Calculated properties

When CdI2-type VI2 (space group P-3m1) (+1.5% uniaxial strain along [1-100]) is calculated with GAM, the total magnetic moment per atom is 1.00 μ_B/atom.

We ran PBEsol on PbPd₇ (space group I4/mmm) and found that its DOS within ~0.2 eV of E_F is 1.258 states/eV per atom, its G_H is 46.40 GPa, its Hill Young's modulus E_H is 128.2 GPa, its C11 is 211.7 GPa, its C12 is 164.4 GPa and its C13 is 165.6 GPa.

We ran HSE06 on Ta₂TiCN₂ (space group P3m1) and found that its mean atomic volume is 10.6 Å3/atom.

We ran r2SCAN+D3(BJ) on OsHBr₆ (space group C2/m) and found that its electron band mass is 2.19 m_0.

When methane (space group I4̄3m) (under 1.5 GPa) is calculated with PBEsol+D3(BJ), the calculated lowest direct bandgap is 7.982 eV.

When Al₆Mn₃V₂Nb (space group Imm2) is calculated with LAK (remark: doubtful: it includes the strain energy of another functional's geometry), the heat of formation is -0.07 eV atom⁻¹.

We ran r2SCAN on Mg₂CaSe₃ (space group P3̄m1) (constrained to the CaMg₂S₃ lattice) and found that its calculated energy gap is 2.56 eV.

We ran N12 on AuLuO₂ (space group R3̄m) and found that its bulk modulus K is 131 GPa.

When NaK₃Se₂ (space group P4̄m2) is calculated with SevenNet-0 (machine-learned potential), the C44 is 3.70 GPa, the Poisson's ratio (Hill) is 0.361, the polycrystalline longitudinal sound velocity is 3.368 km s⁻¹, the transverse sound velocity v_t of the polycrystalline aggregate is 1.573 km s⁻¹ and the θ_D from elastic constants is 159.7 K.

We ran PET-OMAD-S (machine-learned potential) on Zn₃MgSe₃Te (space group P3m1) (biaxially strained by +0.5% in the (112̄0) plane) and found that its strain energy per atom is 0.353 meV atom⁻¹ and its average in-plane stress (tensile positive) is 0.461 GPa.

We ran LDA on chalcopyrite CdSnAs2 (space group I-42d) and found that its lowest zone-center optical phonon frequency (negative if imaginary) is 43.66 cm^-1.

We ran PBEsol on HfCdF₆ (space group Fm3̄m) (remark: without LO-TO splitting) and found that its highest Γ-point phonon frequency is 646 cm^-1.